DFT results

Calculations on SrCrO2 (Cmcm, orthorhombic) with r²SCAN+U+rVV10 yield a formation energy from the elements of -2.40 eV per atom.

Calculations on La4Cu3Sb5As3 (Pmm2) with r²SCAN+rVV10 yield a formation energy from the elements of -0.94 eV per atom.

Calculations on NaCo3CrS5 (R3m, rhombohedral) with r²SCAN yield a formation energy from the elements of -0.78 eV per atom.

With PBE, we obtain for Nd3Re2B10 (P2/m, monoclinic) a formation energy from the elements of -0.38 eV per atom.

Calculations on TlBS3 (P2_1/c, monoclinic) with r²SCAN+rVV10 yield a formation energy from the elements of -0.46 eV per atom.

With r²SCAN+U, we obtain for CaNiF5 (C2/m, monoclinic) a formation energy from the elements of -2.82 eV per atom.

With PBE, we obtain for Mn2Fe7Pt3Si8 (P4/mmm, tetragonal) a formation energy from the elements of -0.45 eV per atom.

Calculations on Fe3AuN (Pm-3m, cubic) with r²SCAN yield a formation energy from the elements of -0.08 eV per atom.